Task: estimate the ωB97M-V//PBE0-D3(BJ) result for the gas-phase reaction Zr(NEtMe)(OMe)3 → Zr(NEtMe)(OMe)2 + OMe (remark: not checked against measurements).
Answer: bond dissociation enthalpy (BDE) at 298 K 465.0 kJ mol⁻¹, Gibbs free energy of reaction at 298 K and 1 bar 413 kJ mol⁻¹, Gibbs free energy of reaction at 500 K and 1 bar 375 kJ mol⁻¹ and Gibbs free energy of reaction at 700 K and 1 bar 336 kJ mol⁻¹

Q: What does r2SCAN + one-dimensional multiphonon theory with HSE06 coupling give for a substitutional gallium impurity at the hafnium site in HfZrO4 (space group Pc) (M_tot = 2 μ_B at q = +1, M_tot = 1 μ_B at q = 0, metastable state at q = +1) (remark: the same atoms are lower as another defect; one charge would lose its carrier to a band; the host also self-traps holes; from an extrapolated curve; near or past the s-wave limit, so it only shows fast capture; such values missed their lab check badly, and real capture can be far faster)?
A: The σp (direct multiphonon, 300 K, q = 0) is 4.8e-18 cm².

Task: estimate the B2GP-PLYP-D3(BJ)//ωB97X-D3(BJ) result for gaseous SFCl (name: chlorofluorosulfur).
Answer: first adiabatic ionization energy 9.60 eV and AEA 1.88 eV

Task: estimate the PBE0-D3(BJ)//ωB97X-D3(BJ) result for bond scission in a free Sn(SiH3)2 molecule to form Sn(SiH3) and SiH3 (remark: not checked against measurements).
Answer: bond dissociation energy (BDE) at 0 K 2.20 eV

Q: What does HSE06 (relaxed in HSE06) + transition-state theory with r2SCAN prefactors give for O-vacancy defect in an a-In-Ga-O film composition of In:Ga = 1:5 (atomic) (structure 2, 180 atoms per cell) (remark: a learned potential made the glass; not checked against measurements)?
A: The base-10 logarithm of the defect diffusivity in cm²/s at 100 °C in the +2 charge state is -22.8, the base-10 logarithm of the defect diffusivity in cm²/s at 200 °C in the +2 charge state is -18.4, the base-10 logarithm of the defect diffusivity in cm²/s at 300 °C in the +2 charge state is -15.6 and the base-10 logarithm of the defect diffusivity in cm²/s at 400 °C in the +2 charge state is -13.6.

Task: estimate the rev-vdW-DF2//r2SCAN+rVV10 result for the reaction O(surface) + Cl2(g) → 2 Cl(surface) + 1/2 O2(g) on pristine rutile SnO2(110) after substitution of 2 Cl for each of 7.0 O/nm² (lateral cell area of 1.29 nm²) (remark: not checked against measurements; a rebuilt layer, which a real surface needn't reach; sensitive to the slab's thickness).
Answer: integral reaction energy at this coverage, averaged from zero coverage -0.13 eV

Task: estimate the HISS result for interstitial H near the interface of Al2O3 on As-terminated In0.5Ga0.5As(001) (0.3 Å into the amorphous Al2O3 from interface 2, the lower As-terminated (001) face of In0.5Ga0.5As against Al2O3, bonded to 1 O at charge +1, bonded to 2 Al at charge -1) (remark: one site in one model; one charge is only metastable; includes a wider rearrangement of the stack; the H stays a proton, with its electrons on the stack's own atoms; the same calculation in HSE06 missed its lab check).
Answer: +1/0 CTL relative to the In0.5Ga0.5As VBM 1.03 eV

Task: estimate the CCSD(T)//PBE0-D3(BJ) result for the gas-phase reaction LiBr → Li + Br (remark: not checked against measurements).
Answer: bond dissociation enthalpy (BDE) at 298 K 407.3 kJ mol⁻¹